{"formula": "monoclinic Ga2O3", "case": "In(Ga)-Ga(i) pair, in its lowest form at each charge", "xc": "HSE06", "remark": "not checked against measurements", "lowest principal value of the defect elastic dipole, q = +3, Fermi energy at the valence-band maximum (expansion positive) [eV]": 15.6, "P2 (principal elastic dipole components ordered P1 ≤ P2 ≤ P3, positive = expansive), q = +3, EF = E_VBM [eV]": 20.4, "maximum principal elastic dipole, charge +3, EF − E_VBM = 0 (positive for expansion) [eV]": 29.5}
{"formula": "diamond cubic Si", "sg": "Fd-3m", "case": "Al on Si's site next to Pt on Si's site, in its lowest form at each charge", "xc": "DD-r²SCAN", "remark": "the spin is unsure", "lowest principal value of the defect elastic dipole, q = -1, Fermi energy at the valence-band maximum (expansion positive) [eV]": -5.6, "P2 (principal elastic dipole components ordered P1 ≤ P2 ≤ P3, positive = expansive), q = -1, EF = E_VBM [eV]": -3.1, "maximum principal elastic dipole, charge -1, EF − E_VBM = 0 (positive for expansion) [eV]": 12.6}